First-principles data

Ru5NiGe3Si3 (Imm2) (+0.8% uniaxial strain along [010]) was studied in r²SCAN, where its longest Si bond length in the first coordination shell equals 3.016 Å and its average lateral strain equals -0.292 %.
Within r²SCAN, GeCSi6 (Cm, monoclinic) (-1.2% biaxial strain in the (100) plane) is found to have a longest Si bond length in the first coordination shell of 2.432 Å and a relative change in the (100) interplanar spacing of 0.593 %.
Within GGA-PBEsol, C54 TiSi2 (at 3 GPa) is found to have a longest Si bond length in the first coordination shell of 2.748 Å and a volume change of -1.881 %.
CSi2 (C2/m, monoclinic) (-1.6% biaxial strain in the (100) plane) was studied in GGA-PBE, where its longest Si bond length in the first coordination shell equals 1.933 Å and its relative change in the (100) interplanar spacing equals 1.064 %.
TiTaSiGe (Pmmm) was studied in GGA-PBEsol, where its longest Si bond length in the first coordination shell equals 3.004 Å.
Within GGA-PBEsol, FeB-type TiSi (Pnma, orthorhombic) (-0.5% uniaxial strain along [010]) is found to have a longest Si bond length in the first coordination shell of 2.746 Å and an average lateral strain of 0.149 %.
ordered NiGe0.5Si0.5 (Pmc21, orthorhombic) (-1% uniaxial strain along [010]) was studied in GGA-PBEsol, where its longest Si bond length in the first coordination shell equals 2.756 Å and its average lateral strain equals 0.336 %.
Within GGA-PBEsol, SiO2 (Pccn, orthorhombic) (-0.8% biaxial strain in the (100) plane) is found to have a longest Si bond length in the first coordination shell of 1.627 Å and a relative change in the (100) interplanar spacing of 0.772 %.